| compound | case | method | remark | result |
|---|---|---|---|---|
| the reaction Si3H8* + I* → SiH3SiH2SiH2* + HI* on Si-terminated TaSi2(10-12) | - | harmonic transition-state theory on RPBE//rev-vdW-DF2 | only an estimate, as no saddle converged | log10 of the reverse rate constant in s⁻¹ at 300 °C, per site at unit coverages 7.4 |
| the reaction HCN* → CH* + N* on Al/Co-terminated CoAl(110) | - | harmonic transition-state theory on optB88-vdW//rev-vdW-DF2 | the same calculation in rev-vdW-DF2 missed its lab check on barriers | base-10 logarithm of the forward reaction rate constant in s⁻¹ at 200 °C -2.9; base-10 logarithm of the forward reaction rate constant in s⁻¹ at 300 °C -0.1; base-10 logarithm of the forward reaction rate constant in s⁻¹ at 400 °C 1.9; log10 of the reverse rate constant in s⁻¹ at 300 °C, per site at unit coverages -0.4; log10 γ at 300 °C, γ = reaction probability per gas-surface collision 0.0 |
| gas-phase reaction e + Co(SiCl3)(CO)2 → CO⁺ + Co(SiCl3)(CO) + 2e | - | PBE0-D3(BJ)//ωB97X-D3(BJ) | not checked against measurements; a ground state's spin is unsure | thermochemical threshold at 0 K 14.95 eV |
| amorphous Ta2O5 surface bearing 4.7 OH groups per nm² | reaction O-[C4H12NSi]* + HfCl4 → O-HfCl3* + [C4H12NSi]Cl at a full inhibitor layer of bis(dimethylamino)dimethylsilane (bound by SiMe2(NMe2)2 + H* → SiC4H12N* + C2H7N; 3.1 per nm²), less one molecule per cell,, cell footprint 1.27 nm² | rev-vdW-DF2//r2SCAN+rVV10 | not checked against measurements; one patch of a glass that a learned potential made; other bonds change too; the slab has a lower form | ΔE, separated reactants → separated products -0.74 eV |
| a-InZnO (In:Zn = 1:5) | Zn atom (bonded to 4 O; 3.55 Å from the defect) at interstitial H (charge +1; as a hydroxyl; nearest metals Zn at 2.4 Å, Zn at 2.4 Å, Zn at 2.4 Å, Zn at 2.5 Å and Zn at 2.5 Å) | r2SCAN | such values missed their lab check; a learned potential made the glass; the sign means little, as η is near 1 | ⁶⁷Zn C_Q -14.6 MHz; η (EFG) 0.90 |
| sublimation Ga2(C7H10F6NO2)2(Me)4(s) → Ga2(C7H10F6NO2)2(Me)4(g) (C7H10F6NO2 has SMILES COCCNCC([O-])(C(F)(F)F)C(F)(F)F) | molecular solid, P21/c, 2 f.u. per primitive cell, assumed isostructural with the indium analogue | r2SCAN-D4//rev-vdW-DF2 | the same calculation in rev-vdW-DF2 missed its lab check on differences between like compounds; the molecule's bonds changed as the crystal relaxed, so its structure may be wrong; the molecule's bonding changes as it leaves the crystal | electronic sublimation energy (no vibrational corrections) 156.1 kJ mol⁻¹; Δ_subH at 298 K (approximated by static Δ_subE − 2RT) 151.2 kJ mol⁻¹; static sublimation energy (D4 dispersion term only) 87.5 kJ mol⁻¹ |
| gas-phase reaction SiCl(OiPr)3 → SiCl(OiPr)2 + OiPr | - | PBE0-D3(BJ) | not checked against measurements | bond dissociation enthalpy at 298 K 491.6 kJ mol⁻¹; reaction entropy at 298 K and 1 bar 211 J/(mol K) |
| α-cristobalite SiO2(101) with 4.9 single silanols per nm² | band of the bend of OH bonded to Si (the 2nd highest in wavenumber of 3 such; one mode per cell) at the reacting site after the step Mo(CO)6 → Mo(CO)5* + CO, 1.6 nm² cell | PBEsol | not checked against measurements; the product may have lower forms | integrated IR absorption intensity per cell, polarised along the surface normal 5.8 km/mol |
| 4H-SiC | point defect Ir_Si, Wyckoff 2b site with 4 C neighbours, mean distance 1.89 Å, under the most favourable growth conditions, Δμ_Ir = -0.87 eV and Δμ_Si = -0.59 eV relative to the elemental phases | r2SCAN with HSE06 band edges | not checked against measurements | E_f(q = +1, E_F = E_VBM) 3.17 eV; E_f(q = 0, E_F = E_VBM) 5.08 eV; E_f(q = -1, E_F = E_VBM) 7.53 eV; E_f(q = -2, E_F = E_VBM) 10.44 eV; defect formation energy at mid-gap 4.73 eV |
| SiGe (F-43m) with Bi on 6.25% of the Si sites (1.5×10²¹ cm⁻³) | ordered alloy, periodic array of neutral dopants, at the undoped r2SCAN lattice, no spin-orbit coupling | TASK on r2SCAN geometries | the same calculation in HSE06 missed its lab check; the band is ill-defined at some k-points; the sampled k-points may miss some valleys | Fermi energy referenced to the VBM 1.331 eV; m*_opt (electrons) 0.387 m₀; bare plasma energy 2.29 eV |
| gas-phase reaction SnMe3(NSi2H6) → SnMe3 + NSi2H6 | NSi2H6: disilylamido | PBE0-D3(BJ) | not checked against measurements | bond dissociation enthalpy at 298 K 354.8 kJ mol⁻¹; reaction entropy at 298 K and 1 bar 187 J/(mol K) |
| GaF3(01-12) (6-fold coordinated site) | reaction Ga(hfac)2* + F* → Ga vacancy + GaF(hfac)2(g) at a top Ga atom (originally bonded to 6 F), simulation cell with a 2.01 nm² cross-section parallel to the surface | rev-vdW-DF2//r2SCAN+rVV10 | not checked against measurements; a state may be metastable | E_des of the etch product 3.14 eV |